Simulation summary

interstitial F at the Mo(110)/4H-SiC(0001) interface, 0.61×10¹⁴/cm² by r²SCAN (remark: another sort of site lies lower; the contact is strongly strained; the reference site may not be converged; an idealized interface; this method failed its lab check on Si and Ge) -> ΔE$_{seg}$ from 4H-SiC -3.89 eV, impurity energy at the interface relative to the Mo interior -4.17 eV
cotunnite-type BaH$_2$(001)/tetragonal AgInS$_2$(101) interface by r²SCAN+rVV10 with HSE06 band edges -> hole barrier from BaH$_2$ into AgInS$_2$ -0.33 eV, electron barrier from AgInS$_2$ into BaH$_2$ 2.10 eV
Ga- or In-site B at the In$_{0.25}$Ga$_{0.75}$As-on-GaAs(001) interface, 1.56×10¹⁴/cm² by r²SCAN -> relative energy (Ga site in bulk-like GaAs vs. main interface site) 0.08 eV, energy for Ga-site substitution in the seventh GaAs atomic plane with respect to the main interfacial site 0.07 eV, relative energy (substituting for Ga in atomic layer 3 of GaAs, vs. main interface site) 0.00 eV, energy with respect to the main interfacial site when replacing gallium in the first atomic layer of GaAs 0.09 eV, energy at the In site in the second atomic layer of In$_{0.25}$Ga$_{0.75}$As relative to the main interface site 0.10 eV, energy at the Ga site in the second atomic layer of In$_{0.25}$Ga$_{0.75}$As relative to the main interface site 0.01 eV
HfN in contact with α-Ga$_2$O$_3$(0001) by r²SCAN -> interfacial energy per unit area (γ$_{int}$) -2.19 J/m^2
C2/m Ga4GeO8(001) on F-43m AlSb(110) by r²SCAN+rVV10 -> work per unit area to separate the interface into two free surfaces 1.97 J/m^2, shortest distance across the interface 1.74 angstrom, potential step due to the interface dipole 0.69 eV
Ta in the Ti matrix by r²SCAN -> concentration coefficient of the stacking fault energy (SFE) -13.453 mJ/m² per at.%, solute-free stacking fault energy 349.498 mJ/m², excess volume per solute atom 1.030 Å^3
cubic InP(111)B/rhombohedral RbNdSe$_2$(0001) interface by r²SCAN+rVV10 -> work per unit area to separate the interface into two free surfaces 0.68 J/m^2, shortest distance across the interface 2.78 angstrom, potential step due to the interface dipole 3.29 eV
rhombohedral NiS(11$\bar{2}$0)/orthorhombic PtSi(100) interface by r²SCAN+rVV10 -> work per unit area to separate the interface into two free surfaces 1.75 J/m^2, shortest distance across the interface 2.15 angstrom, contact potential 0.52 eV
Al(111)/B$_2$O$_3$(01$\bar{1}$1) by r²SCAN+rVV10 -> separation between the metal and substrate slabs 2.90 angstrom
ZrNi$_2$Ga in contact with Ge(100) by r²SCAN with HSE06 band edges (remark: this method failed its lab check) -> Schottky barrier to the conduction band 0.42 eV, Schottky barrier to the valence band 0.24 eV
RbHoO2(0001) on K2PtCl6(111) by r²SCAN+rVV10 with HSE06 band edges (remark: 4f levels left out) -> hole barrier from RbHoO$_2$ into K$_2$PtCl$_6$ 1.74 eV, electron barrier from K$_2$PtCl$_6$ into RbHoO$_2$ 3.88 eV
fcc Cu(100)/orthorhombic ScAlN$_2$(010) [wurtzite (10-10)] interface by r²SCAN+rVV10 (remark: this method failed a lab check: work of separation) -> work per unit area to separate the interface into two free surfaces 2.11 J/m^2
crystalline Nb$_3$ZrN$_4$/Al$_2$O$_3$, interfacial oxygen 7 nm⁻² by r²SCAN with HSE06 band edges (remark: a learned potential made the glass; doubtful) -> Schottky barrier to the valence band 2.954 eV
face-centered cubic Pt(111)/monoclinic Cu$_6$Sn$_5$(100) interface by r²SCAN+rVV10 -> work per unit area to separate the interface into two free surfaces 3.15 J/m^2, shortest distance across the interface 2.53 angstrom, contact potential 1.22 eV
LaSb/SiO$_2$ by r²SCAN (remark: a learned potential made the glass) -> effective work function (EWF) 3.117 eV, metal work function after separation from the dielectric 2.623 eV, work of separation W$_{sep}$ without relaxation 1.373 J/m^2
MoSi$_2$ in contact with Si(100), with interfacial Sb by r²SCAN -> interfacial energy per unit area (γ$_{int}$) 1.74 J/m^2
GaSb/In$_{0.75}$Al$_{0.25}$As$_{0.75}$Sb$_{0.25}$ heterojunction (substrate: GaSb(001)) by HSE06 + spin-orbit coupling -> electron barrier from GaSb into In$_{0.75}$Al$_{0.25}$As$_{0.75}$Sb$_{0.25}$ -0.525 eV, hole barrier from GaSb into In$_{0.75}$Al$_{0.25}$As$_{0.75}$Sb$_{0.25}$ 0.467 eV, theoretical bandgap of GaSb 0.589 eV, theoretical bandgap of In$_{0.75}$Al$_{0.25}$As$_{0.75}$Sb$_{0.25}$ 0.531 eV
orthorhombic Cu$_3$Sn(001)/tetragonal Sr$_2$TiO$_4$(110) interface by r²SCAN+rVV10 -> shortest distance across the interface 2.00 angstrom, potential step due to the interface dipole 1.02 eV
WSSe/HfSe$_2$ vdW heterojunction by HSE06 with r²SCAN's spin-orbit shift -> theoretical bandgap of HfSe$_2$ 1.132 eV, theoretical bandgap of WSSe 1.904 eV
WSSe on PtTeS by r²SCAN+rVV10 (remark: unreliable, as it has next to no gap) -> interlayer binding energy 16.84 meV Å⁻², separation between the two sheets 3.324 angstrom, interface dipole barrier -0.335 eV
ScAu in contact with F-terminated diamond(111) by r²SCAN -> interfacial energy per unit area (γ$_{int}$) -4.28 J/m^2
cubic AlAs(110)/hexagonal GaN(11$\bar{2}$0) interface by r²SCAN+rVV10 -> work per unit area to separate the interface into two free surfaces 1.43 J/m^2, shortest distance across the interface 1.84 angstrom, potential step due to the interface dipole 0.11 eV
YSb in contact with AlN(000$\bar{1}$) by r²SCAN with HSE06 band edges (remark: this method failed its lab check) -> Schottky barrier to the conduction band 1.95 eV, Schottky barrier to the valence band 3.66 eV
orthorhombic BaNb$_2$O$_6$(021)/orthorhombic Sb$_2$Se$_3$(100) interface by r²SCAN+rVV10 -> work per unit area to separate the interface into two free surfaces 0.41 J/m^2, shortest distance across the interface 2.12 angstrom, potential step due to the interface dipole -1.02 eV
Sc$_2$Sb in contact with SiGe(100) by r²SCAN with HSE06 band edges (remark: this method failed its lab check) -> Schottky barrier to the conduction band 0.38 eV, Schottky barrier to the valence band 0.65 eV
rhombohedral Al$_4$C$_3$(0001)/cuprite Cu$_2$O(111) interface by r²SCAN+rVV10 -> work per unit area to separate the interface into two free surfaces 1.67 J/m^2, shortest distance across the interface 1.84 angstrom, potential step due to the interface dipole -0.90 eV
crystalline W3TaC4 on amorphous ZrO2 with 4.5 O/nm² between them by r²SCAN (remark: a learned potential made the glass; this method failed its lab check) -> effective work function (EWF) 4.019 eV
TiAl in contact with N-terminated diamond(110) by r²SCAN -> interfacial energy per unit area (γ$_{int}$) 3.56 J/m^2
Ni3Ge on β-Ga2O3(001) by r²SCAN -> interfacial energy per unit area (γ$_{int}$) 2.07 J/m^2
Si$_{0.6}$Hf$_{0.4}$O$_{1.45}$N$_{0.36}$ on top of GaN by dielectric-dependent PBE0 (remark: a learned potential made the glass) -> theoretical gate dielectric bandgap 6.304 eV
I23 Bi12SiO20(110) on Pmc21 ScAlN2(110) [wurtzite (10-10)] by r²SCAN+rVV10 with HSE06 band edges -> hole barrier from Bi$_{12}$SiO$_{20}$ into ScAlN$_2$ -0.63 eV
hexagonal Zr(0001) on top of cubic K$_2$O(111) by r²SCAN+rVV10 with HSE06 band edges (remark: this method failed a lab check: a barrier's change between two metals on one substrate) -> Schottky barrier to the conduction band 2.55 eV, Schottky barrier to the valence band 0.67 eV